Relaxed structures from a DFT study of interstitial O near the interface of amorphous HfO2 on amorphous In2O3

They can include metastable forms and reference structures, such as a clean host or a free molecule. Learned potentials proposed many of the starting structures, and made any amorphous part.

A periodic cell (Hf40In52O159, charge -2), relaxed in r2SCAN:
251
Lattice="11 0 0 0 11 0 0 0 26.2338" pbc="T T T"
O 10.896 9.497 0.03
Hf 7.721 8.156 0.2
Hf 5.545 5.497 0.299
O 9.531 7.157 0.279
O 5.858 9.485 0.259
O 10.978 4.588 0.42
In 9.847 0.231 0.636
O 1.087 0.839 0.574
In 1.799 5.708 0.586
O 3.874 6.475 0.575
O 7.74 0.867 0.763
O 2.719 3.68 1.007
O 2.813 9.67 1.135
In 5.736 0.354 1.394
In 0.763 2.918 1.415
In 4.361 8.31 1.448
O 3.788 1.275 1.607
O 6.493 7.246 1.675
O 8.674 9.344 1.671
O 9.911 1.988 1.885
In 10.712 8.328 1.906
In 7.931 2.87 2.033
O 5.582 4.627 2.087
O 1.488 7.248 2.105
In 2.129 0.152 2.45
O 6.102 2.031 2.644
In 4.194 3.085 2.688
O 1.018 4.75 2.888
O 8.26 4.731 3.01
O 0.202 10.189 3.074
O 5.625 10.151 3.21
O 1.374 1.951 3.289
In 7.482 9.145 3.324
In 6.505 5.937 3.444
O 4.259 7.495 3.42
In 10.158 5.334 3.61
O 10.001 7.451 3.737
In 2.365 6.441 3.792
In 10.288 1.417 3.903
O 8.249 1.99 4.082
O 3.504 4.514 4.171
O 7.154 7.563 4.525
O 2.692 10.554 4.489
In 6.343 0.934 4.566
O 4.347 1.999 4.636
O 10.429 3.411 4.736
In 1.573 3.605 4.656
In 4.246 9.041 4.867
O 7.912 10.421 4.91
In 0.811 9.598 5.046
O 2.247 8.045 5.287
O 6.427 4.995 5.403
In 8.305 3.566 5.511
O 1.259 5.586 5.548
O 10.717 0.467 5.682
O 9.238 5.475 5.666
In 8.966 7.504 5.663
In 4.808 3.707 5.805
In 3.215 0.864 6.121
O 5.111 10.678 6.137
O 6.689 2.372 6.214
O 1.835 2.549 6.426
O 10.378 8.886 6.454
In 9.001 10.538 6.644
O 4.63 7.914 6.653
In 10.755 4.918 7.029
In 2.634 6.711 6.98
In 6.031 6.333 7.147
O 4.191 5.19 7.213
O 7.596 7.888 7.195
O 4.217 2.33 7.447
O 9.616 3.077 7.383
In 0.336 1.576 7.524
O 1.893 10.876 7.557
In 6.007 1.365 7.886
In 5.747 9.316 7.91
O 7.417 10.768 8.04
O 1.59 5.008 8.1
O 10.095 6.47 8.272
O 10.138 0.091 8.374
In 2.968 3.586 8.532
O 7.293 5.126 8.566
O 1.711 7.669 8.552
In 0.389 9.246 8.568
O 4.718 10.944 8.973
In 8.286 7.148 9.097
O 5.951 7.599 9.111
O 1.524 2.136 9.336
In 8.686 3.471 9.317
In 2.681 0.314 9.57
O 6.622 2.374 9.611
O 9.574 8.841 9.642
In 0.724 6.045 9.695
O 10.482 4.317 9.845
In 8.631 10.807 9.957
O 4.064 4.173 10.148
In 6.053 4.492 10.178
O 1.416 9.916 10.376
O 9.325 1.827 10.59
O 6.673 9.98 10.742
In 5.603 0.778 10.897
In 0.35 2.896 11.066
O 7.944 7.304 11.185
O 3.608 7.401 11.238
In 5.72 8.014 11.179
O 3.617 1.057 11.319
O 7.85 4.31 11.283
O 0.45 7.12 11.419
O 1.653 4.735 11.463
O 5.721 5.892 11.727
In 9.74 8.304 11.783
In 3.641 5.349 11.937
In 2.05 8.568 11.878
O 9.096 10.315 11.946
In 8.29 2.642 12.42
O 6.809 1.169 12.487
O 0.972 1.628 12.686
O 10.225 3.721 12.815
In 7.611 5.907 12.807
In 0.219 5.532 12.94
In 3.04 2.139 13.042
O 4.453 3.596 13.065
O 0.399 9.119 13.131
O 5.987 8.683 13.222
In 10.548 0.019 13.315
In 7.363 10.274 13.281
O 9.462 6.851 13.407
O 3.248 8.89 13.616
O 9.283 1.648 13.985
O 3.846 5.898 14.104
O 7.205 3.606 14.176
O 1.544 3.958 14.196
O 3.695 0.878 14.534
O 6.4 6.174 14.513
O 9.261 9.908 14.516
Hf 0.102 2.67 14.618
Hf 4.683 7.756 14.615
O 0.71 6.468 14.72
Hf 5.318 4.272 14.815
In 2.241 10.277 14.755
O 6.914 0.324 15.145
O 0.648 0.632 15.122
Hf 10.228 8.031 15.154
O 8.09 8.245 15.403
Hf 2.306 5.505 15.527
Hf 7.928 2.205 15.592
O 9.652 3.65 15.644
O 1.058 8.845 15.754
O 3.518 3.828 15.934
Hf 4.866 0.565 16.212
O 5.868 2.564 16.215
O 3.21 7.178 16.208
O 5.671 8.142 16.251
O 3.65 9.885 16.323
O 9.407 6.435 16.453
Hf 7.156 6.916 16.537
Hf 8.144 10.041 16.455
O 9.175 0.874 16.562
O 0.823 2.521 16.652
O 5.744 5.256 16.665
O 10.026 9.401 16.998
Hf 9.409 4.677 17.345
Hf 2.277 8.579 17.323
Hf 0.078 0.772 17.38
O 1.71 5.08 17.417
O 6.252 10.651 17.421
O 8.013 3.164 17.476
O 3.639 1.232 17.647
Hf 2.551 3.13 17.665
Hf 6.239 3.951 17.998
O 7.819 8.34 17.961
O 1.435 10.402 17.993
O 0.679 7.515 18.227
O 7.643 5.567 18.287
O 4.376 3.492 18.569
Hf 9.932 8.586 18.843
O 8.442 10.444 18.826
O 10.614 4.445 18.876
O 1.493 1.685 18.972
O 10.089 1.546 19.061
Hf 6.565 9.675 19.107
O 3.147 8.998 19.245
Hf 2.89 0.145 19.352
Hf 1.206 5.841 19.391
O 5.823 7.847 19.486
O 2.111 3.89 19.68
O 3.183 6.176 19.664
O 9.136 7.092 19.941
O 4.941 10.77 19.851
O 6.134 4.461 20.107
Hf 0.243 2.918 20.155
Hf 7.164 6.394 20.201
O 10.458 9.86 20.306
Hf 8.931 0.593 20.43
Hf 4.067 3.731 20.528
Hf 4.021 7.642 20.541
O 7.195 1.802 20.607
O 0.563 7.395 20.745
O 3.659 1.732 20.792
O 7.138 10.249 21.08
O 1.935 10.75 21.228
O 0.281 4.903 21.258
O 9.578 2.482 21.36
O 8.394 5.138 21.369
Hf 5.574 0.798 21.468
O 5.49 6.584 21.572
Hf 0.852 9.096 21.753
Hf 7.429 3.479 21.853
Hf 9.913 6.511 21.864
O 1.084 2.457 22.037
O 3.176 4.724 22.047
O 7.805 7.619 21.98
O 2.822 8.046 22.111
O 5.355 2.866 22.164
O 9.319 0.112 22.39
O 10.027 8.509 22.675
O 4.291 10.928 22.732
Hf 2.478 1.052 22.828
Hf 8.04 9.551 22.885
Hf 1.311 4.434 23.068
Hf 10.238 1.767 23.287
O 6.482 4.731 23.293
O 0.622 6.432 23.309
Hf 6.542 6.76 23.374
O 8.21 2.73 23.517
O 6.823 0.27 23.599
Hf 4.452 4.375 23.638
O 6.179 8.785 23.681
O 0.824 0.571 23.829
O 1.178 9.019 23.839
O 2.991 2.805 23.851
O 9.155 6.283 23.912
O 10.739 3.632 24.042
Hf 2.662 7.292 24.046
O 4.61 6.395 24.064
Hf 5.062 10.296 24.537
O 2.5 5.219 24.565
Hf 10.489 7.86 24.697
O 8.608 9.022 24.813
O 3.155 0.4 24.869
O 3.558 8.895 24.937
O 9.385 1.109 25.04
Hf 7.45 1.732 25.104
In 9.386 4.743 25.333
O 4.96 3.867 25.547
O 6.914 6.548 25.458
O 5.486 1.132 25.599
O 1.31 7.408 25.646
Hf 1.81 10.054 25.57
In 3.532 2.219 25.889
O 7.846 3.579 26.189

A periodic cell (Hf40In52O159), relaxed in r2SCAN:
251
Lattice="11 0 0 0 11 0 0 0 26.2338" pbc="T T T"
O 10.89 9.494 0.013
Hf 7.722 8.147 0.216
O 5.846 9.478 0.249
Hf 5.55 5.503 0.317
O 9.53 7.16 0.274
O 10.986 4.578 0.411
O 3.87 6.475 0.541
In 9.844 0.234 0.633
O 1.076 0.837 0.565
In 1.795 5.708 0.602
O 7.739 0.868 0.745
O 2.721 3.686 0.993
O 2.801 9.681 1.116
In 5.734 0.352 1.385
In 0.766 2.913 1.412
In 4.335 8.308 1.435
O 3.785 1.279 1.591
O 6.485 7.215 1.65
O 8.667 9.344 1.673
O 9.909 1.987 1.885
In 10.716 8.335 1.908
In 7.934 2.869 2.038
O 5.57 4.623 2.094
O 1.5 7.263 2.097
In 2.127 0.154 2.451
O 6.101 2.03 2.632
In 4.187 3.078 2.695
O 1.016 4.764 2.89
O 8.25 4.728 3.025
O 0.197 10.196 3.073
O 5.621 10.163 3.21
O 1.375 1.957 3.286
In 7.482 9.171 3.336
In 6.492 5.939 3.448
O 4.251 7.5 3.408
In 10.151 5.34 3.612
O 10.012 7.46 3.744
In 2.356 6.445 3.798
In 10.289 1.418 3.908
O 8.248 1.987 4.08
O 3.496 4.513 4.176
O 7.148 7.572 4.511
O 2.678 10.555 4.495
In 6.336 0.946 4.559
O 4.344 1.996 4.641
O 10.424 3.417 4.742
In 1.567 3.607 4.661
In 4.229 9.043 4.861
O 7.889 10.425 4.938
In 0.792 9.591 5.048
O 2.235 8.045 5.293
O 6.411 5.002 5.407
In 8.299 3.574 5.499
O 1.261 5.587 5.564
O 10.706 0.465 5.692
O 9.228 5.486 5.671
In 8.949 7.515 5.657
In 4.793 3.711 5.813
In 3.199 0.866 6.127
O 6.687 2.381 6.209
O 5.096 10.679 6.152
O 1.825 2.546 6.432
O 10.36 8.885 6.474
O 4.615 7.906 6.647
In 8.988 10.545 6.664
In 10.75 4.937 7.023
In 2.619 6.718 6.998
In 6.019 6.33 7.137
O 4.178 5.189 7.237
O 7.576 7.885 7.196
O 9.623 3.095 7.406
In 0.325 1.577 7.53
O 4.208 2.33 7.457
O 1.88 10.874 7.585
In 6.003 1.36 7.866
In 5.726 9.323 7.876
O 1.569 5.005 8.128
O 7.403 10.76 8.075
O 10.068 6.452 8.318
O 10.124 0.09 8.398
In 2.964 3.592 8.547
O 7.271 5.15 8.586
O 1.681 7.673 8.576
In 0.359 9.248 8.583
O 4.709 10.945 8.995
In 8.255 7.161 9.105
O 5.939 7.644 9.123
In 8.686 3.494 9.319
O 1.509 2.135 9.354
In 2.66 0.306 9.583
O 6.617 2.395 9.587
In 0.7 6.038 9.717
O 9.544 8.853 9.701
O 10.464 4.315 9.945
In 8.623 10.807 9.996
O 4.044 4.165 10.19
In 6.031 4.5 10.181
O 1.36 9.94 10.424
O 9.304 1.807 10.61
In 5.577 0.852 10.846
O 6.667 10.042 10.855
In 0.347 2.84 11.084
O 7.884 7.301 11.207
O 3.55 7.408 11.226
In 5.659 8.004 11.169
O 3.595 1.097 11.32
O 7.834 4.3 11.284
O 0.415 7.133 11.445
O 1.65 4.731 11.516
O 5.71 5.89 11.763
In 9.655 8.266 11.822
In 1.975 8.566 11.867
In 3.629 5.4 11.957
O 9.016 10.295 12.062
In 8.29 2.627 12.402
O 6.702 1.276 12.503
O 0.967 1.598 12.756
O 10.225 3.674 12.846
In 7.614 5.862 12.807
In 0.189 5.506 12.934
In 3.036 2.219 13.002
O 4.435 3.691 13.128
O 5.801 8.726 13.165
In 7.149 10.323 13.178
O 0.219 9.022 13.28
O 9.45 6.795 13.432
In 10.355 10.9 13.506
O 3.109 8.935 13.593
O 9.254 1.614 14.004
O 7.237 3.684 14.171
O 1.573 3.97 14.217
O 3.935 6.066 14.159
O 3.66 1.004 14.559
Hf 0.145 2.649 14.582
O 6.54 6.236 14.617
O 0.755 6.46 14.717
Hf 4.572 8.03 14.72
O 8.863 9.439 14.66
Hf 5.348 4.371 14.816
In 2.265 10.408 14.77
O 6.929 0.419 15.12
O 0.531 0.549 15.144
Hf 10.459 8.034 15.14
Hf 2.374 5.51 15.521
Hf 7.943 2.275 15.574
O 9.719 3.681 15.622
O 6.51 8.717 15.652
O 1.184 8.865 15.732
O 3.583 3.881 15.938
O 3.872 9.785 16.035
Hf 4.931 0.637 16.164
O 5.912 2.63 16.22
O 9.262 6.557 16.285
O 3.241 7.18 16.302
Hf 7.175 6.814 16.531
Hf 8.134 10.156 16.504
O 9.168 0.918 16.567
O 0.91 2.458 16.595
O 5.578 8.103 16.632
O 5.737 5.313 16.736
O 10.079 9.451 16.938
Hf 9.45 4.741 17.28
Hf 0.111 0.774 17.4
O 1.697 5.057 17.373
Hf 2.277 8.546 17.389
O 8.077 3.247 17.451
O 6.27 10.753 17.453
O 3.671 1.184 17.603
Hf 2.581 3.134 17.651
O 7.871 8.398 17.77
O 1.546 10.431 17.894
Hf 6.275 3.956 18.019
O 0.667 7.509 18.144
O 7.688 5.615 18.249
O 4.42 3.434 18.56
O 10.615 4.453 18.816
Hf 9.927 8.631 18.818
O 8.477 10.422 18.807
O 10.105 1.555 19.046
O 1.519 1.688 18.951
Hf 6.574 9.689 19.102
O 3.214 9.044 19.199
Hf 2.946 0.162 19.367
Hf 1.22 5.835 19.378
O 5.882 7.851 19.449
O 2.148 3.905 19.639
O 3.164 6.277 19.571
O 9.083 7.184 19.91
O 4.986 10.755 19.888
Hf 0.259 2.928 20.139
O 6.161 4.463 20.087
Hf 7.167 6.398 20.238
O 10.499 9.895 20.259
Hf 8.955 0.6 20.431
Hf 4.109 3.671 20.528
Hf 4.049 7.664 20.529
O 7.22 1.8 20.591
O 0.537 7.417 20.668
O 3.676 1.708 20.793
O 7.197 10.233 21.048
O 0.309 4.91 21.196
O 1.947 10.742 21.202
O 9.6 2.48 21.346
O 8.453 5.125 21.311
Hf 5.641 0.774 21.533
O 5.488 6.614 21.539
Hf 0.866 9.095 21.74
Hf 7.469 3.48 21.84
Hf 9.924 6.524 21.846
O 1.108 2.461 21.997
O 3.212 4.717 21.989
O 7.814 7.582 21.997
O 2.809 8.052 22.063
O 5.391 2.848 22.151
O 9.336 0.113 22.378
O 10.028 8.517 22.645
O 4.275 10.913 22.721
Hf 2.493 1.055 22.816
Hf 8.056 9.548 22.878
Hf 1.336 4.437 23.03
O 6.488 4.763 23.223
O 0.655 6.445 23.23
Hf 10.251 1.77 23.287
Hf 6.519 6.784 23.395
O 6.799 0.306 23.511
O 8.232 2.754 23.514
Hf 4.46 4.389 23.621
O 6.173 8.816 23.637
O 0.834 0.577 23.814
O 3.012 2.812 23.817
O 1.173 9.021 23.827
O 9.209 6.275 23.901
O 10.77 3.64 24.01
O 4.596 6.418 24.016
Hf 2.645 7.297 24.027
O 2.518 5.218 24.511
Hf 5.047 10.294 24.534
Hf 10.485 7.863 24.692
O 8.591 9.007 24.798
O 3.158 0.422 24.862
O 3.542 8.907 24.918
O 9.38 1.101 25.02
Hf 7.453 1.754 25.104
In 9.408 4.733 25.32
O 6.912 6.546 25.439
O 4.985 3.88 25.52
O 5.5 1.126 25.576
O 1.291 7.365 25.617
Hf 1.8 10.084 25.559
In 3.55 2.238 25.877
O 7.861 3.573 26.179

A periodic cell (Hf40In52O159), relaxed in r2SCAN:
251
Lattice="11 0 0 0 11 0 0 0 26.2338" pbc="T T T"
O 9.53 7.126 0.221
Hf 7.734 8.124 0.183
Hf 5.65 5.426 0.329
O 5.845 9.453 0.27
O 0.04 4.583 0.406
In 1.849 5.712 0.485
O 3.952 6.398 0.515
In 9.841 0.267 0.603
O 1.047 0.801 0.622
O 7.718 0.917 0.749
O 2.745 3.676 1.006
O 2.789 9.624 1.142
In 5.737 0.324 1.409
In 4.337 8.252 1.385
In 0.783 2.925 1.452
O 3.785 1.248 1.612
O 6.565 7.122 1.615
O 8.665 9.333 1.64
O 9.912 2.004 1.895
In 10.725 8.3 1.874
O 1.505 7.19 2.045
In 7.925 2.851 2.063
O 5.605 4.566 2.116
In 2.123 0.126 2.462
O 6.099 1.993 2.669
In 4.191 3.043 2.72
O 1.015 4.714 2.932
O 8.257 4.682 3.099
O 0.209 10.14 3.078
O 5.651 10.133 3.238
O 1.383 1.929 3.317
In 7.526 9.152 3.329
O 4.283 7.456 3.367
In 6.491 5.923 3.458
In 10.166 5.32 3.647
O 10.011 7.439 3.723
In 2.371 6.393 3.759
In 10.299 1.396 3.918
O 8.259 1.94 4.093
O 3.505 4.485 4.189
O 7.155 7.561 4.508
O 2.696 10.522 4.513
In 6.353 0.906 4.583
O 4.348 1.966 4.667
In 1.573 3.578 4.698
O 10.425 3.384 4.778
In 4.258 9.005 4.831
O 7.923 10.383 4.949
In 0.808 9.543 5.039
O 2.26 7.995 5.25
O 6.417 4.988 5.418
In 8.306 3.563 5.484
O 1.26 5.562 5.579
O 10.743 0.44 5.702
O 9.241 5.476 5.701
In 8.955 7.505 5.655
In 4.813 3.68 5.824
In 3.219 0.829 6.149
O 6.706 2.365 6.219
O 5.12 10.653 6.164
O 1.855 2.529 6.474
O 10.385 8.853 6.475
O 4.63 7.881 6.629
In 9.026 10.522 6.669
In 2.626 6.696 6.981
In 10.759 4.925 7.059
In 6.027 6.306 7.146
O 4.185 5.163 7.24
O 7.587 7.862 7.206
O 9.652 3.069 7.431
O 4.235 2.298 7.476
In 0.346 1.555 7.551
O 1.906 10.854 7.631
In 6.029 1.333 7.877
In 5.749 9.297 7.867
O 7.434 10.738 8.071
O 1.585 5.008 8.152
O 10.108 6.47 8.332
O 10.157 0.06 8.414
In 2.972 3.573 8.527
O 7.29 5.127 8.585
O 1.735 7.677 8.584
In 0.4 9.236 8.62
O 4.737 10.913 9.015
In 8.28 7.138 9.104
O 5.93 7.619 9.123
In 8.711 3.464 9.329
O 1.541 2.118 9.383
In 2.689 0.282 9.621
O 6.649 2.353 9.605
In 0.733 6.066 9.741
O 9.578 8.832 9.72
O 10.473 4.339 9.941
In 8.654 10.781 10
O 4.052 4.136 10.181
In 6.044 4.457 10.165
O 1.381 9.936 10.507
O 9.357 1.782 10.627
O 6.744 10 10.843
In 5.629 0.783 10.863
In 0.39 2.888 11.078
O 7.907 7.268 11.2
In 5.71 7.98 11.171
O 7.851 4.258 11.267
O 3.649 1.011 11.369
O 3.59 7.442 11.399
O 1.656 4.751 11.501
O 0.472 7.167 11.484
O 5.721 5.847 11.742
In 9.678 8.248 11.835
In 3.642 5.358 11.94
In 2.016 8.612 12.013
O 9.081 10.285 12.083
In 8.314 2.595 12.397
O 6.747 1.218 12.524
O 1.006 1.614 12.742
O 10.246 3.675 12.841
In 7.645 5.811 12.789
In 0.208 5.512 12.948
In 3.101 2.09 13.06
O 4.437 3.62 13.131
O 5.848 8.732 13.157
In 7.235 10.286 13.245
In 10.557 0.021 13.301
O 9.461 6.782 13.418
O 0.221 9.044 13.361
O 3.145 9.055 13.77
O 9.292 1.607 14.005
O 7.256 3.712 14.132
O 3.931 6.006 14.122
O 1.572 3.994 14.232
O 6.508 6.249 14.535
Hf 0.153 2.683 14.613
Hf 4.636 7.935 14.633
O 3.668 0.899 14.67
O 0.732 6.456 14.735
O 8.727 9.341 14.714
Hf 5.343 4.403 14.781
O 0.511 0.557 15.123
In 2.225 10.37 15.105
O 6.933 0.468 15.151
Hf 10.43 8.052 15.157
Hf 2.383 5.555 15.53
Hf 7.99 2.34 15.561
O 9.722 3.723 15.635
O 1.189 8.721 15.849
O 3.582 3.897 15.922
O 6.118 8.499 15.877
Hf 5.016 0.848 16.217
O 5.936 2.737 16.198
O 9.174 6.594 16.234
O 3.317 7.254 16.262
O 4.009 9.884 16.318
Hf 7.121 6.925 16.47
Hf 8.112 10.218 16.492
O 9.152 0.971 16.576
O 0.9 2.457 16.605
O 5.709 5.419 16.687
O 10.07 9.549 16.927
Hf 9.418 4.819 17.292
Hf 0.076 0.769 17.404
O 8.057 3.318 17.437
O 1.696 5.088 17.354
O 6.295 10.929 17.532
O 3.683 1.296 17.616
Hf 2.574 3.161 17.647
Hf 2.195 8.376 17.582
O 7.846 8.466 17.705
O 4.029 9.53 17.747
O 1.597 10.459 17.662
Hf 6.269 4.084 18
O 0.43 7.398 18.103
O 7.658 5.678 18.258
O 4.409 3.595 18.517
O 10.602 4.462 18.803
Hf 9.85 8.652 18.797
O 8.434 10.423 18.807
O 10.076 1.582 19.044
O 1.501 1.667 18.972
Hf 6.514 9.637 19.024
O 3.005 6.752 19.204
O 5.847 7.751 19.198
Hf 2.88 0.106 19.288
Hf 1.2 5.849 19.38
O 2.175 3.937 19.63
O 2.353 9.12 19.649
O 8.945 7.295 19.925
Hf 0.238 2.938 20.148
O 6.132 4.467 20.112
O 10.525 9.937 20.166
O 4.763 10.13 20.15
Hf 7.088 6.434 20.263
Hf 8.911 0.616 20.403
Hf 4.035 7.988 20.399
O 3.946 1.578 20.491
Hf 4.153 3.571 20.508
O 7.153 1.766 20.586
O 0.444 7.363 20.629
O 7.16 10.203 20.995
O 0.296 4.892 21.194
O 8.442 5.126 21.246
O 9.553 2.509 21.332
O 1.884 10.945 21.282
Hf 5.609 0.659 21.546
O 5.395 6.846 21.453
Hf 0.97 9.125 21.545
Hf 7.433 3.487 21.792
Hf 9.886 6.548 21.819
O 3.211 4.657 21.94
O 1.09 2.481 22.016
O 7.782 7.564 22.036
O 2.837 8.038 22.016
O 5.344 2.797 22.179
O 9.293 0.139 22.349
O 10.041 8.551 22.569
O 4.198 0.001 22.79
Hf 8.058 9.55 22.849
Hf 2.358 1.042 22.952
Hf 1.306 4.444 23.019
O 6.409 4.839 23.066
O 0.687 6.478 23.19
Hf 10.166 1.817 23.296
Hf 6.38 6.852 23.36
O 6.749 0.339 23.47
O 8.16 2.807 23.51
Hf 4.426 4.368 23.589
O 6.145 8.875 23.621
O 1.206 9.099 23.723
O 2.972 2.818 23.853
O 9.286 6.298 23.887
O 4.508 6.415 23.926
Hf 2.622 7.324 23.944
O 0.719 0.662 23.955
O 10.724 3.681 23.999
O 2.481 5.231 24.514
Hf 5.011 10.315 24.544
Hf 10.496 7.912 24.599
O 8.588 9.01 24.757
O 3.098 0.398 24.948
O 3.552 8.889 24.911
O 9.287 1.143 25.015
Hf 7.388 1.828 25.11
In 9.429 4.821 25.369
O 6.879 6.56 25.365
O 5.035 3.847 25.472
O 5.477 1.112 25.597
O 1.31 7.47 25.58
Hf 1.782 10.003 25.591
In 3.549 2.232 25.899
O 7.825 3.665 26.206
O 10.848 9.492 26.224

A periodic cell (Hf40In52O159), relaxed in r2SCAN:
251
Lattice="11 0 0 0 11 0 0 0 26.2338" pbc="T T T"
O 10.887 9.502 0.021
Hf 7.718 8.156 0.222
Hf 5.57 5.493 0.327
O 9.523 7.169 0.282
O 5.837 9.483 0.263
O 10.98 4.583 0.421
O 3.884 6.464 0.54
In 9.834 0.239 0.635
O 1.073 0.839 0.571
In 1.798 5.707 0.591
O 7.729 0.879 0.75
O 2.717 3.69 0.997
O 2.798 9.681 1.124
In 5.726 0.354 1.397
In 0.763 2.917 1.419
In 4.329 8.301 1.427
O 3.779 1.282 1.599
O 6.499 7.208 1.656
O 8.667 9.359 1.675
O 9.909 1.989 1.888
In 10.718 8.338 1.911
In 7.931 2.868 2.045
O 5.573 4.62 2.105
O 1.502 7.259 2.094
In 2.127 0.154 2.459
O 6.097 2.031 2.64
In 4.185 3.079 2.7
O 1.017 4.761 2.893
O 8.244 4.713 3.066
O 0.203 10.19 3.086
O 5.63 10.164 3.223
O 1.372 1.955 3.291
In 7.494 9.172 3.342
O 4.261 7.495 3.402
In 6.483 5.947 3.456
In 10.155 5.342 3.613
O 9.997 7.458 3.735
In 2.361 6.441 3.792
In 10.291 1.41 3.911
O 8.253 1.969 4.075
O 3.495 4.516 4.18
O 7.141 7.578 4.522
O 2.692 10.55 4.495
In 6.34 0.94 4.557
O 4.342 1.998 4.641
O 10.422 3.415 4.741
In 1.567 3.605 4.664
In 4.245 9.039 4.857
O 7.9 10.418 4.95
In 0.809 9.592 5.063
O 2.249 8.039 5.289
O 6.407 5.007 5.406
In 8.296 3.582 5.47
O 1.254 5.588 5.558
O 10.711 0.457 5.695
O 9.23 5.489 5.676
In 8.949 7.516 5.655
In 4.793 3.71 5.813
In 3.206 0.863 6.125
O 5.114 10.686 6.15
O 6.69 2.39 6.19
O 1.829 2.535 6.428
O 10.371 8.872 6.479
O 4.628 7.909 6.647
In 8.998 10.535 6.674
In 10.75 4.925 7.019
In 2.624 6.707 6.988
In 6.027 6.329 7.131
O 4.184 5.19 7.24
O 7.586 7.886 7.204
O 9.629 3.08 7.396
In 0.331 1.563 7.527
O 4.217 2.327 7.454
O 1.887 10.853 7.567
In 6.015 1.347 7.832
In 5.742 9.315 7.877
O 1.578 4.984 8.11
O 7.415 10.753 8.085
O 10.072 6.433 8.332
O 10.137 0.074 8.406
In 2.972 3.577 8.552
O 7.283 5.151 8.57
O 1.687 7.654 8.567
In 0.365 9.229 8.582
O 4.716 10.939 8.97
In 8.257 7.146 9.108
O 5.95 7.64 9.135
O 1.524 2.107 9.341
In 8.704 3.473 9.305
O 6.637 2.395 9.547
In 2.67 0.278 9.567
In 0.717 6.009 9.704
O 9.542 8.851 9.713
O 10.492 4.27 9.936
In 8.626 10.79 10.019
O 4.071 4.139 10.187
In 6.05 4.498 10.16
O 1.377 9.912 10.411
O 9.31 1.773 10.607
In 5.579 0.882 10.795
O 6.651 10.058 10.856
In 0.368 2.788 11.077
O 7.891 7.282 11.217
O 3.561 7.392 11.244
In 5.668 7.986 11.181
O 3.605 1.081 11.296
O 7.857 4.285 11.251
O 0.422 7.107 11.422
O 1.687 4.703 11.475
O 5.728 5.869 11.764
In 9.664 8.25 11.807
In 1.976 8.548 11.871
In 3.65 5.381 11.951
O 8.954 10.255 12.138
In 8.309 2.614 12.38
O 6.662 1.33 12.477
O 1.021 1.622 12.762
O 10.233 3.649 12.823
In 7.636 5.817 12.805
In 0.231 5.45 12.875
In 3.066 2.195 12.988
O 4.435 3.69 13.135
In 7.049 10.376 13.145
O 5.784 8.732 13.172
O 0.21 8.995 13.24
O 9.488 6.749 13.413
O 3.089 8.918 13.616
In 10.249 10.803 13.658
O 9.256 1.612 13.992
O 7.254 3.721 14.128
O 1.572 3.977 14.22
O 3.989 6.064 14.183
O 3.671 0.974 14.548
Hf 0.164 2.63 14.575
O 6.603 6.254 14.619
O 0.856 6.457 14.596
Hf 5.366 4.391 14.807
Hf 4.571 8.048 14.751
O 8.976 9.376 14.825
In 2.243 10.397 14.78
Hf 10.489 7.888 15.048
O 6.953 0.414 15.101
O 0.53 0.543 15.142
Hf 7.946 2.304 15.549
Hf 2.406 5.495 15.513
O 9.722 3.691 15.6
O 6.508 8.743 15.667
O 1.089 8.859 15.753
O 3.596 3.881 15.938
O 3.857 9.783 16.042
Hf 4.931 0.656 16.162
O 5.917 2.646 16.186
O 9.315 6.547 16.269
O 3.224 7.204 16.288
Hf 7.208 6.848 16.519
O 9.155 1 16.557
O 0.917 2.456 16.582
Hf 8.172 10.209 16.57
O 5.749 5.346 16.72
O 5.601 8.118 16.665
O 10.164 9.791 17.21
Hf 9.457 4.73 17.27
Hf 0.091 0.746 17.438
O 8.061 3.272 17.435
O 1.688 5.075 17.359
Hf 2.268 8.569 17.381
O 6.255 10.755 17.44
O 3.694 1.223 17.602
Hf 2.565 3.129 17.643
O 7.974 8.428 17.747
O 1.647 10.478 17.847
Hf 6.268 3.992 18.012
O 0.656 7.529 18.144
O 7.701 5.644 18.238
O 4.413 3.474 18.552
O 10.611 4.458 18.816
Hf 9.974 8.655 18.877
O 8.373 10.497 18.867
O 1.509 1.687 18.965
O 10.091 1.567 19.069
Hf 6.533 9.719 19.118
O 3.219 9.045 19.198
Hf 2.948 0.177 19.366
Hf 1.211 5.845 19.37
O 5.891 7.859 19.44
O 2.135 3.913 19.63
O 3.155 6.274 19.579
O 9.063 7.207 19.941
O 4.975 10.796 19.888
Hf 0.25 2.939 20.145
O 6.164 4.484 20.08
Hf 7.167 6.415 20.239
O 10.487 9.943 20.299
Hf 8.925 0.635 20.456
Hf 4.099 3.697 20.521
Hf 4.042 7.667 20.526
O 7.201 1.83 20.619
O 0.51 7.463 20.644
O 3.67 1.737 20.799
O 7.141 10.248 21.092
O 0.305 4.939 21.189
O 1.952 10.753 21.202
O 8.446 5.146 21.328
O 9.588 2.512 21.363
O 5.482 6.629 21.535
Hf 5.625 0.802 21.551
Hf 0.866 9.117 21.758
Hf 7.459 3.508 21.861
Hf 9.913 6.549 21.852
O 1.1 2.483 22.001
O 3.2 4.733 21.989
O 7.802 7.602 22.02
O 2.801 8.067 22.056
O 5.377 2.881 22.163
O 9.303 0.142 22.403
O 10.021 8.54 22.657
O 4.264 10.93 22.731
Hf 2.481 1.074 22.819
Hf 8.04 9.568 22.893
Hf 1.327 4.458 23.026
O 6.478 4.787 23.238
O 0.666 6.476 23.211
Hf 10.239 1.793 23.298
Hf 6.493 6.808 23.397
O 6.783 0.334 23.541
O 8.22 2.783 23.535
Hf 4.448 4.402 23.622
O 6.162 8.838 23.659
O 0.818 0.591 23.804
O 3.004 2.824 23.821
O 1.173 9.039 23.836
O 9.228 6.291 23.914
O 10.764 3.664 24.014
O 4.572 6.437 23.998
Hf 2.634 7.311 24.025
O 2.503 5.23 24.517
Hf 5.034 10.313 24.547
Hf 10.478 7.881 24.699
O 8.587 9.027 24.813
O 3.142 0.435 24.867
O 3.535 8.917 24.927
O 9.374 1.134 25.037
Hf 7.439 1.771 25.116
In 9.402 4.747 25.332
O 6.903 6.563 25.436
O 4.979 3.888 25.518
O 5.485 1.139 25.596
O 1.283 7.372 25.62
Hf 1.798 10.092 25.573
In 3.543 2.248 25.883
O 7.838 3.605 26.198
